Computed values

compound & system & theory & remark & result \\
\hline
freestanding nanosheet of polar Pmn2_1-phase HfO2 with (110) faces and 8 cation layers & indexed on a 3.4 × 5.1 × 3.8 Å cell, bare & r2SCAN+rVV10 & not checked against measurements & spacing between cation layers 1 and 2 (counted from the surface, mean of both faces) 2.804 Å; spacing between cation layers 2 and 3 (counted from the surface, mean of both faces) 2.840 Å; spacing between cation layers 3 and 4 (counted from the surface, mean of both faces) 2.836 Å; spacing between cation layers 4 and 5 (counted from the surface, mean of both faces) 2.837 Å \\
unsupported (100) nanosheet comprising 2 cationic layers of antipolar Pbca-ZrO2 & indexed on a 10.1 × 5.3 × 5.1 Å cell, bare & r2SCAN+rVV10 & not checked against measurements & spacing between cation layers 1 and 2 (counted from the surface, mean of both faces) 2.167 Å \\